DFT results

[DFT (r2SCAN)] Hf3N (space group R-3c), (01-12) surface plane: WF = 3.8 eV
[DFT (r2SCAN)] AgCd (space group Pm-3m), (221) surface plane: WF = 4.1 eV
[DFT (r2SCAN)] TiIrGe (space group Pnma), (101) surface: WF = 4.2 eV
[DFT (r2SCAN)] Co3Sn2S2 (space group R-3m), (0001) surface: WF = 4.9 eV
[r2SCAN+rVV10] Hf2CuGe4 (space group Cmcm), (111) surface: WF = 4.4 eV
[DFT (r2SCAN)] Ir3O8Ru (space group Immm), (001) surface plane: WF = 6.0 eV
[DFT (r2SCAN)] Ge2Pd13 (space group P-1), (131) surface plane: WF = 5.0 eV
[DFT (r2SCAN)] MgSc2Zn3 (space group P4/mmm), (103) surface plane: WF = 3.9 eV
[DFT (r2SCAN)] CoMn2Sn3 (space group Cmmm), (041) surface plane: WF = 4.2 eV
[r2SCAN+rVV10] HfTaSe4 (space group C2/m), (100) surface: WF = 5.0 eV
[DFT (r2SCAN)] Ce5Hf2O12 (space group C2/m), (10-1) surface plane: WF = 2.2 eV
[DFT (r2SCAN)] Cu2ErIn (space group Fm-3m), (211) surface plane: WF = 3.8 eV